magnesium beryllium lead phosphide (MgBePb2P4) (space group I-4, No. 82) by MS1 (remark: doubtful) -> mean electron mass 0.23 electron masses
In3NbS4 (space group I-43m) by GGA-PBEsol -> mean electron mass 0.63 electron masses
AlAsGa2P2 (space group Cm, No. 8) by GGA-PBEsol (remark: doubtful) -> mean electron mass 0.38 electron masses
AlScSe3TeZn (space group P1, No. 1) by r²SCAN -> mean electron mass 0.56 electron masses
ordered Cs0.5Rb0.5ZnAs (space group P-3m1, No. 164) by r²SCAN -> mean electron mass 0.08 electron masses
Sr4SnPbO8 (space group C2/m) by r²SCAN -> mean electron mass 0.52 electron masses
As3Ga7N3Sb (space group R3, No. 146) by r²SCAN -> mean electron mass 0.06 electron masses
YMoN3 (space group Pmc21) by GGA-PBEsol -> mean electron mass 0.75 electron masses
ordered PbSe1.5S0.5 (space group Pm, No. 6) by SG4 -> mean electron mass 0.42 electron masses
strontium bismuth sulfide (Sr2Bi2S5) (space group C2/m, No. 12) by r²SCAN -> mean electron mass 0.41 electron masses
ordered Hg0.4Zn0.6S0.8Se0.2 (space group R3m, No. 160) by r²SCAN -> mean electron mass 0.11 electron masses
ordered Mg0.4Hg0.2Zn0.4Te (space group R3m, No. 160) by optB88-vdW -> mean electron mass 0.06 electron masses
SSc2Se2 (space group Immm, No. 71) by SCAN -> mean electron mass 0.46 electron masses
cesium potassium palladium oxide (CsKPdO2) (space group C2/m, No. 12) by TASK -> mean electron mass 2.31 electron masses
RbCsGaF5 (space group Pmmm) by r²SCAN -> mean electron mass 0.56 electron masses
AlGaInN4Y (space group Pm, No. 6) by GGA-PBEsol -> mean electron mass 0.20 electron masses